AgCuSb2S4 in Pmn21, #31 by LDA (remark: doubtful: it includes the strain energy of another functional's geometry) => energy of mixing from CuSbS2 and AgSbS2 in the Pnma structure 7.886 meV/atom